DFT results

single Mo adatom on Mo(110) with a 3:1 Mo:Au mixed surface layer | r2SCAN+rVV10 (remark: this method missed its lab check on metal adatoms; the added element's arrangement is assumed; one such structure, met by chance) | adsorption energy relative to the gas-phase atom after incorporation into or restructuring of the surface -6.507 eV
a single Mo adatom on Co(0001) with Bi in a quarter of its top layer | RPBE (remark: the same calculation in r2SCAN+rVV10 missed its lab check on metal adatoms; the added element's arrangement is assumed; one such structure, met by chance) | adsorption energy relative to the gas-phase atom after incorporation into or restructuring of the surface -5.156 eV
single adatom of Ru on the Ir(111) substrate capped with one pseudomorphic Cu layer | r2SCAN+rVV10 (remark: this method missed its lab check on metal adatoms; the added element's arrangement is assumed; one such structure, met by chance) | adsorption energy relative to the gas-phase atom after incorporation into or restructuring of the surface -5.153 eV
a single Ir adatom on Cu(110) | r2SCAN+rVV10 (remark: this method missed its lab check on metal adatoms; one such structure, met by chance) | adsorption energy relative to the gas-phase atom after incorporation into or restructuring of the surface -6.230 eV
a single Rh adatom at an A step (with a square microfacet), with Bi in every second site of its edge, of Rh(111) | PBEsol (remark: the same calculation in r2SCAN+rVV10 missed its lab check on metal adatoms; the added element's arrangement is assumed; one such structure, met by chance) | adsorption energy relative to the gas-phase atom after incorporation into or restructuring of the surface -6.987 eV
single Ru adatom at a B step (with a triangular microfacet) of Ru(0001), with Ge in every third edge site | PBEsol (remark: the same calculation in r2SCAN+rVV10 missed its lab check on metal adatoms; functionals disagree on its spin; the added element's arrangement is assumed; one such structure, met by chance) | adsorption energy relative to the gas-phase atom after incorporation into or restructuring of the surface -7.432 eV